DFT results

Q: What does DFT (r2SCAN) give for LaAu2Zn in Cmcm?
A: The density of states at the Fermi energy is 0.67 per eV per atom.

Task: estimate the DFT (r2SCAN) result for monoclinic CaGa$_{2}$GeO$_{6}$ in C2/c, #15.
Answer: energy above hull (E$_{hull}$) 91 meV per atom, E$_{coh}$ 5.12 eV/atom and theoretical density 4.46 g cm⁻³

Task: estimate the r2SCAN+rVV10 result for TbBrCl2 in C2/m.
Answer: V/N 32 Å³/atom

Task: estimate the r2SCAN+rVV10 result for tetragonal La$_{4}$YAs$_{5}$ in I4/m, #87.
Answer: heat of formation -1.8 eV/atom

Task: estimate the r2SCAN+U result for CrWO4 in Cmmm.
Answer: minimum W–O interatomic distance 1.91 Å and minimum Cr–O interatomic distance 1.97 Å

Task: estimate the DFT (r2SCAN) result for orthorhombic LaPtAl in Pbcm, #57.
Answer: CIELAB lightness L* 78, CIELAB red-green coordinate a* 1, b* coordinate in CIELAB colour space 1 and CIELAB chroma 2

Task: estimate the DFT (r2SCAN) result for orthorhombic HoIrSi in Pnma, #62.
Answer: EFG tensor eigenvalue V$_{zz}$ for Si 1.83 ×10²¹ V/m² and asymmetry parameter of the electric field gradient at Si 0.05

Q: What does DFT (r2SCAN) give for V5Ir in Cmmm?
A: The average Bader volume per V atom is 11.7 Å^3 and the average Bader volume per Ir atom is 20.9 Å^3.

Task: estimate the DFT (r2SCAN) result for Cu3Ag4 in I4/mmm.
Answer: Cu 3d projected DOS at the Fermi level (states/eV per Cu atom) 0.086 and Ag 4d projected DOS at the Fermi level (states/eV per Ag atom) 0.043

Task: estimate the r2SCAN+rVV10 shifted to the HSE06 gap result for C15H13ClN2O3 in P-1.
Answer: refractive index n (λ → ∞) 1.90, high-frequency relative permittivity 3.61, optical constant n at 589 nm 2.02, optical birefringence (λ → ∞) 0.640, birefringence value (Δn) at λ = 589 nm 0.824 and ν$_{d}$ 7.9

Q: What does r2SCAN+rVV10 give for monoclinic La$_{6}$GeP$_{2}$S$_{3}$ in C2/m, #12?
A: The average net Bader charge per La atom is 1.64 e, the average net Bader charge per Ge atom is -1.84 e, the average net Bader charge per P atom is -1.81 e and the average net Bader charge per S atom is -1.47 e.

Task: estimate the DFT (r2SCAN) result for CaZn2Ga3 in P6/mmm.
Answer: electron occupation of the 3d subshell per zinc atom 9.9, zinc 3d band centre (filled states only, Fermi level at zero) -8.13 eV, electron occupation of the 4s subshell per gallium atom 1.3, gallium 4s band centre (filled states only, Fermi level at zero) -6.50 eV, electron occupation of the 4p subshell per gallium atom 2.8 and gallium 4p band centre (filled states only, Fermi level at zero) -3.74 eV

Q: What does DFT (r2SCAN) give for AuAsF6 in C2/c?
A: The conduction-band density-of-states effective mass is 0.83 m_0, the conduction-band effective DOS at room temperature is 1.9e+19 cm^-3, the energy offset of the second conduction band from the first is 1.21 eV, the hole eff. mass is 15 m_0, the hole density-of-states effective mass is 16 m_0 and the effective density of states in the valence band at room temperature is 1.6e+21 cm^-3.

Q: What does hybrid DFT (HSE06) give for SrScInCl6 in P-31c?
A: The computed bandgap energy is 3.6 eV.

Task: estimate the DFT (r2SCAN) result for orthorhombic NaCuSe$_{2}$ in Pnnm, #58.
Answer: minimum Cu–Se interatomic distance 2.34 Å and minimum Na–Se interatomic distance 2.97 Å

Q: What does r2SCAN+rVV10 give for orthorhombic C$_{14}$H$_{12}$Ag$_{2}$N$_{8}$S$_{2}$ in Aea2, #41?
A: The conduction-band density-of-states effective mass is 4.7 m_0, the conduction-band effective DOS at room temperature is 2.5e+20 cm^-3, the energy offset of the second conduction band from the first is 0.07 eV, the hole eff. mass is 3.1 m_0, the hole density-of-states effective mass is 4.2 m_0 and the effective density of states in the valence band at room temperature is 2.2e+20 cm^-3.